DFT results

[r2SCAN+rVV10] Tl2CaSnTe4 [I-42m, no. 121]: net magnetic moment μ = 0.0 μ_B/atom
[r2SCAN+U] CrReO4 [Cmmm, no. 65]: net magnetic moment μ = 0.0 μ_B/atom